First-principles data

| Compound | Space group | System | Functional | Remark | Result |
|---|---|---|---|---|---|
| MoW2O9 | Cmmm | - | DFT-PBE | - | volume 15 Å³/atom |
| disilicon dinitride oxide (Si2N2O) | Cmc21, #36 | (010) surface, 11.0 Å film | HSE06@PBE | - | calculated smallest direct gap 4.741 eV |
| WMo3 | P4/mmm, #123 | under +1.5% of biaxial strain in the (001) plane | DFT-PBEsol | - | lattice constant a 3.181 Å; lattice constant c 6.216 Å |
| In2GaAs3 | Imm2, #44 | (100) surface, 6.3 Å film | DFT-PBEsol | - | electron affinity 4.6 eV |
| B20 manganese silicide | - | (001) surface, 6.7 Å film | DFT-PBEsol | - | density of states within about 0.2 eV of the Fermi level 0.606 states/eV per atom; spin polarisation near the Fermi level -35.76 %; largest spin moment on one atom 2.576 μB |
| baddeleyite-type TaNO | - | (001) surface, 7.7 Å film | DFT-PBE | - | ionization potential 6.8 eV |
| In4GaAs4Sb | Cm, #8 | neutral As vacancy defect (site 3 of 4), 30-atom cell, from the pure elements | DFT-PBEsol | - | formation energy 2.4 eV |
| Cs2FI | P4/mbm, #127 | (100) surface, 17.4 Å film | DFT-r2SCAN | - | ionization potential 3.4 eV |
| InGaSeS | P3m1, #156 | - | revTPSS | doubtful: it includes the strain energy of another functional's geometry | energy of mixing from In2SeS and Ga2SeS in the P-6m2 structure 30.11 meV/atom |
| titanium mononitride (TiN) | - | (001) surface, 14.7 Å film | DFT-PBE | doubtful: it includes the strain energy of another functional's geometry | surface energy 1.3 J/m2 |
| Cr2I3Br3 | - | ultrathin sheet | DFT-HSE06 | doubtful | electron affinity 4.7 eV |
| B2PN | P-4m2 | - | GW (G0W0@PBE) | - | calculated band gap 1.3 eV |